HCl adsorbed on hydroxylated monoclinic HfO2(-111), with 2.3 terminal OH, 2.3 bridging OH and 2.3 H2O per nm², coverage 0.76 per nm², reacted: split into Cl (on Hf) and H (on O), 1 Cl-H bond opened by ωB97M-V//r2SCAN+rVV10 (remark: not checked against measurements; other products may be lower) -> reactive adsorption energy from the gas (negative if exothermic) -1.73 eV
COS on Si(100)-(2×1) where every dimer carries one OH on one atom and one H on the other, the OH always on the same side of the row, coverage 0.85 per nm², reacted: its O on 1 Si, its C on 1 Si, inserted into a surface bond, and in the surface 1 Si-Si bond opened by ωB97M-V//r2SCAN+rVV10 (remark: not checked against measurements; other products may be lower) -> reactive adsorption energy from the gas (negative if exothermic) -0.75 eV
atomic O adsorbed on α-cristobalite SiO2(101) with 4.9 NH2 per nm², coverage 0.61 per nm², reacted: NOH2 (with NH2 from the surface, on Si) by r2SCAN+rVV10 (remark: not checked against measurements; the surface is metastable, as it has a lower form; other products may be lower) -> reactive adsorption energy from the gas (negative if exothermic) -3.17 eV
CF2 adsorbed on Ru(0001), with a quarter layer of O in hcp hollows (2×2), coverage 0.99 per nm², reacted: split into CF (on Ru) and F (on Ru), 1 C-F bond opened by r2SCAN+rVV10 (remark: not checked against measurements; other products may be lower) -> reactive adsorption energy from the gas (negative if exothermic) -3.49 eV